amorphous indium-gallium oxide (1:5 In:Ga), O atom (bonded to 4 Ga; 3.88 Å from the defect) at an O vacancy holding one H (charge +1; as H on metal; the missing O was bonded to 3 Ga; nearest metals Ga at 1.9 Å, Ga at 2.1 Å, Ga at 2.3 Å, In at 3.0 Å and Ga at 3.4 Å) by HSE06 on r²SCAN geometries (remark: such values missed their lab check; a learned potential made the glass; the sign means little, as η is near 1) → ¹⁷O QCC (C_Q) 2.33 MHz
low-density a-InGaZnO₄ model with ρ = 5.24 g·cm⁻³, O atom (bonded to 2 Ga and 1 Zn; 3.33 Å from the defect) at an O vacancy holding one H (charge +1; as H on metal; the missing O was bonded to 1 In, 1 Ga and 1 Zn; nearest metals In at 2.1 Å, Zn at 2.4 Å, Ga at 3.3 Å, In at 3.5 Å and Zn at 3.7 Å) by r²SCAN (remark: such values missed their lab check; a learned potential made the glass; includes a lasting rearrangement of the glass) → ¹⁷O QCC (C_Q) 5.19 MHz, quadrupole asymmetry parameter η 0.88
amorphous indium-gallium oxide (2:1 In:Ga), O atom (bonded to 4 In at 2.09 to 2.28 Å), no defects, quench #1 by HSE06 on r²SCAN geometries (remark: such values missed their lab check; a learned potential made the glass) → ¹⁷O QCC (C_Q) 2.15 MHz
InMe3 adsorbed on fluorinated bixbyite Y2O3(111), with 3.1 bridging F per nm², molecularly adsorbed at 0.52 per nm² by RPBE-D3//r²SCAN+rVV10 (remark: not checked against measurements) → adsorption energy, defined as E(adsorbate/surface) − E(surface) − E(free adsorbate) -1.30 eV
bare β-Si3N4(0001), reaction ZnEt2 → ZnEt* + Et* (dissociative adsorption), 1.50 nm² surface cell by HSE06-D3(BJ)//r²SCAN+rVV10 (remark: not checked against measurements) → product energy relative to the isolated reactants -4.28 eV, reaction energy (from the separated reactants to the product, at the best site found) -4.37 eV
4H-SiC (P63mc), N on C's site next to a vacancy of C, in its lowest form at each charge by r²SCAN (remark: not checked against measurements) → algebraically smallest eigenvalue of Pij, the elastic dipole tensor, in the 0 charge state (positive if the crystal expands) -23.8 eV, middle principal value of the elastic dipole tensor Pij at q = 0 (positive = expands the crystal) -2.9 eV, P1 in the 0 charge state (elastic dipole principal values ordered P1 ≥ P2 ≥ P3, positive for dilatation of the crystal) 15.7 eV
Ti-doped polar orthorhombic HfO₂ (Pca2₁) with Ti on 6.25% of cation sites, (001) film, -2% biaxial strain, Hf₃₀Ti₂O₆₄ SQS cell, homogeneous polarization switching with polar and spacer layers interchanged by GGA-PBEsol (remark: not checked against measurements) → transition-state energy for polarization switching, relative to the initial polar state 83.5 meV per formula unit, total energy change on polarization reversal with the dopant configuration frozen 0.0 meV per formula unit, half the switched polarization along c 61.6 μC/cm²
Si-doped polar orthorhombic Hf₀.₅Zr₀.₅O₂ (Pca2₁) with Si on 6.25% of cation sites, (111) film, 0% biaxial strain, one Hf₁₅Zr₁₅Si₂O₆₄ SQS by r²SCAN (remark: not checked against measurements) → one third of the trace of the static dielectric tensor at fixed strain 25.7, through-thickness static dielectric constant at fixed strain 26.1, mean electronic dielectric constant 4.74, static dielectric tensor component ε11 at fixed strain, with 1 along the long axis a 19.3, εb at fixed strain (static) 28.7, static dielectric constant parallel to the polarization axis c at constant strain 29.2
an isolated pair of neutral Ru and Tl atoms, lowest electronic state found, positive if the Tl end is positive by scalar-relativistic r²SCAN → dipole moment at R = 1.5 Å -0.96 D, dipole moment at R = 1.6 Å -0.94 D, dipole moment at R = 1.8 Å 0.33 D, dipole moment at R = 2 Å 0.42 D, dipole moment at R = 2.2 Å 0.52 D, dipole moment at R = 2.4 Å 0.75 D
Si(110), with one H on each top Si atom, reaction Si-H* + B2H6 → Si-B2H5* + H2, 1.25 nm² cell by optB88-vdW//r²SCAN+rVV10 (remark: not checked against measurements) → overall reaction energy, separated reactants to separated products 0.05 eV
OH-terminated amorphous SiO₂ (4.1 OH nm⁻²), tetrakis(dimethylamido)hafnium adsorbed on a full inhibitor layer of pivalic acid (bound by tBuCOOH + OH* → C5H9O2* + H2O; 2.8 per nm²), 10 Pa gas pressure, 1.45 nm² cell by transition-state theory on HSE06-D3(BJ)//r²SCAN+rVV10 (remark: not checked against measurements; one patch of a glass that a learned potential made; the slab has a lower form; with estimated vibrations) → lg θeq for molecular adsorption at 250 °C, with no reactions considered -8.7
an extra Ba atom in organosilicate glass (SiCOH) with CH2 as a quarter of its bridges, charge +2, mean over cells by PBEsol on r²SCAN geometries (remark: not checked against measurements; the glass is a bond-switching model) → migration barrier over 10 Å from the lowest-energy site 1.54 eV